Simulation summary

r2SCAN+rVV10 run on ferroelectric o-phase (Pca21) HfO2 (001) layer between two grounded W (110) contacts, 8 cation planes thick, bcc W strained to fit the film, abrupt single-domain model, polarization counted from cubic fluorite, with 1/2 O removed for each outermost cation at its top interface, polarized away from the top interface, at the interface that the polarization points away from (remark: not checked against measurements) finished: area-normalised count of contacts from film oxygen to electrode tungsten = 8.9 per nm², closest O(film)···W(electrode) contact = 2.06 angstrom, average length of interfacial contacts between O atoms of the film and W atoms of the electrode = 2.16 angstrom, area-normalised count of contacts from film hafnium to electrode tungsten = 29.3 per nm², closest Hf(film)···W(electrode) contact = 2.77 angstrom, average length of interfacial contacts between Hf atoms of the film and W atoms of the electrode = 3.39 angstrom